Calculated properties

Calculations on orthorhombic Mg₂CoIrGe₂ (space group Ibam, no. 72) with DFT (r2SCAN) yield a Fermi-level DOS projected onto Co 3d orbitals (per eV per Co atom) of 0.78, a Fermi-level DOS projected onto Ir 5d orbitals (per eV per Ir atom) of 0.36, a Fermi-level DOS projected onto Ge 4s orbitals (per eV per Ge atom) of 0.047 and a Fermi-level DOS projected onto Ge 4p orbitals (per eV per Ge atom) of 0.42.

With DFT (r2SCAN), we obtain for rhombohedral Mg₂Au₄ZnIn (space group R3̄m, no. 166) a Fermi-level DOS projected onto Au 5d orbitals (per eV per Au atom) of 0.058, a Fermi-level DOS projected onto Zn 3d orbitals (per eV per Zn atom) of 0.006, a Fermi-level DOS projected onto In 5s orbitals (per eV per In atom) of 0.11 and a Fermi-level DOS projected onto In 5p orbitals (per eV per In atom) of 0.44.

With DFT (r2SCAN), we obtain for monoclinic ScHf₅N₃ (space group C2/m, no. 12) a Fermi-level DOS projected onto Sc 3d orbitals (per eV per Sc atom) of 0.49, a Fermi-level DOS projected onto Hf 5d orbitals (per eV per Hf atom) of 0.47 and a Fermi-level DOS projected onto N 2p orbitals (per eV per N atom) of 0.075.

With DFT (r2SCAN), we obtain for triclinic Ti₃Se₅ (space group P1̄, no. 2) a Fermi-level DOS projected onto Ti 3d orbitals (per eV per Ti atom) of 1.05 and a Fermi-level DOS projected onto Se 4p orbitals (per eV per Se atom) of 0.082.

Calculations on tetragonal SrCuAuGe₂ (space group I4̄m2, no. 119) with DFT (r2SCAN) yield a Fermi-level DOS projected onto Sr 4d orbitals (per eV per Sr atom) of 0.27, a Fermi-level DOS projected onto Cu 3d orbitals (per eV per Cu atom) of 0.13, a Fermi-level DOS projected onto Au 5d orbitals (per eV per Au atom) of 0.11, a Fermi-level DOS projected onto Ge 4s orbitals (per eV per Ge atom) of 0.041 and a Fermi-level DOS projected onto Ge 4p orbitals (per eV per Ge atom) of 0.37.

Calculations on tetragonal ordered LaPt₂In₀.₅Al₁.₅ (space group P4̄m2, no. 115) with DFT (r2SCAN) yield a Fermi-level DOS projected onto La 5d orbitals (per eV per La atom) of 0.92, a Fermi-level DOS projected onto La 4f orbitals (per eV per La atom) of 0.11, a Fermi-level DOS projected onto Pt 5d orbitals (per eV per Pt atom) of 0.31, a Fermi-level DOS projected onto In 5s orbitals (per eV per In atom) of 0.044, a Fermi-level DOS projected onto In 5p orbitals (per eV per In atom) of 0.66 and a Fermi-level DOS projected onto Al 3p orbitals (per eV per Al atom) of 0.60.

Calculations on tetragonal Sc₆Zr₂Ti (space group P4₂/mnm, no. 136) with DFT (r2SCAN) yield a Fermi-level DOS projected onto Sc 3d orbitals (per eV per Sc atom) of 0.98, a Fermi-level DOS projected onto Zr 4d orbitals (per eV per Zr atom) of 0.81 and a Fermi-level DOS projected onto Ti 3d orbitals (per eV per Ti atom) of 0.72.

With r²SCAN+rVV10, we obtain for monoclinic La₄AuTe₂Se (space group P2/m, no. 10) a Fermi-level DOS projected onto La 5d orbitals (per eV per La atom) of 1.18, a Fermi-level DOS projected onto La 4f orbitals (per eV per La atom) of 0.14, a Fermi-level DOS projected onto Au 5d orbitals (per eV per Au atom) of 0.068, a Fermi-level DOS projected onto Te 5s orbitals (per eV per Te atom) of 0.007, a Fermi-level DOS projected onto Te 5p orbitals (per eV per Te atom) of 0.14 and a Fermi-level DOS projected onto Se 4p orbitals (per eV per Se atom) of 0.049.

Calculations on hexagonal YIr₃Zn₂ (space group P6/mmm, no. 191) with DFT (r2SCAN) yield a Fermi-level DOS projected onto Y 4d orbitals (per eV per Y atom) of 0.44, a Fermi-level DOS projected onto Ir 5d orbitals (per eV per Ir atom) of 1.13 and a Fermi-level DOS projected onto Zn 3d orbitals (per eV per Zn atom) of 0.051.

Calculations on orthorhombic La₃Ru₈B₆ (space group Fmmm, no. 69) with DFT (r2SCAN) yield a Fermi-level DOS projected onto La 5d orbitals (per eV per La atom) of 0.28, a Fermi-level DOS projected onto La 4f orbitals (per eV per La atom) of 0.089, a Fermi-level DOS projected onto Ru 4d orbitals (per eV per Ru atom) of 1.12 and a Fermi-level DOS projected onto B 2p orbitals (per eV per B atom) of 0.21.

With DFT (r2SCAN), we obtain for Mg2ZrGa (space group P4/mmm) a Fermi-level DOS projected onto Zr 4d orbitals (per eV per Zr atom) of 1.21, a Fermi-level DOS projected onto Ga 4s orbitals (per eV per Ga atom) of 0.003 and a Fermi-level DOS projected onto Ga 4p orbitals (per eV per Ga atom) of 0.19.

Calculations on monoclinic Pt₃Si with DFT (r2SCAN) yield a Fermi-level DOS projected onto Pt 5d orbitals (per eV per Pt atom) of 0.15 and a Fermi-level DOS projected onto Si 3p orbitals (per eV per Si atom) of 0.098.

With DFT (r2SCAN), we obtain for Zr3FeRu2 (space group P4/mmm) a Fermi-level DOS projected onto Zr 4d orbitals (per eV per Zr atom) of 0.27, a Fermi-level DOS projected onto Fe 3d orbitals (per eV per Fe atom) of 0.32 and a Fermi-level DOS projected onto Ru 4d orbitals (per eV per Ru atom) of 0.22.

With DFT (r2SCAN), we obtain for rhombohedral Sc₄Ir₂Pt (space group R3̄m, no. 166) a Fermi-level DOS projected onto Sc 3d orbitals (per eV per Sc atom) of 0.49, a Fermi-level DOS projected onto Ir 5d orbitals (per eV per Ir atom) of 0.13 and a Fermi-level DOS projected onto Pt 5d orbitals (per eV per Pt atom) of 0.052.

Calculations on orthorhombic RhGa₂ (space group Cmcm, no. 63) with DFT (r2SCAN) yield a Fermi-level DOS projected onto Rh 4d orbitals (per eV per Rh atom) of 0.45, a Fermi-level DOS projected onto Ga 4s orbitals (per eV per Ga atom) of 0.050 and a Fermi-level DOS projected onto Ga 4p orbitals (per eV per Ga atom) of 0.17.

Calculations on orthorhombic SrAg₆Sn₆ (space group Immm, no. 71) with DFT (r2SCAN) yield a Fermi-level DOS projected onto Sr 4d orbitals (per eV per Sr atom) of 0.32, a Fermi-level DOS projected onto Ag 4d orbitals (per eV per Ag atom) of 0.052, a Fermi-level DOS projected onto Sn 5s orbitals (per eV per Sn atom) of 0.088 and a Fermi-level DOS projected onto Sn 5p orbitals (per eV per Sn atom) of 0.39.